Simulation summary

At the RPBE//r2SCAN+rVV10 level, (dimethylamino)trimethylsilane adsorbed on W(110), with half a layer of O in threefold hollows (2×1) (1.13 nm² cell) (remark: not checked against measurements) shows a molecular adsorption energy (negative if bound) of 0.49 eV.
At the optB88-vdW//r2SCAN+rVV10 level, MoO2Cl2 adsorbed on a full inhibitor layer of pivalic acid (bound by tBuCOOH + OH* → C5H9O2* + H2O; 2.8 per nm²) on amorphous SiO2 with 4.1 OH/nm² (lateral cell area: 1.45 nm²) (remark: not checked against measurements; one patch of a glass that a learned potential made; the slab has a lower form) shows a molecular adsorption energy (negative if bound) of -0.73 eV.